DFT results

| formula | symmetry | case | method | remark | γ_surf [J m-2] |
|---|---|---|---|---|---|
| IrBiTe | P213 | (001) surface, 9.8 Å film | r2SCAN+SOC | doubtful: it includes the strain energy of another functional's geometry | 0.86 |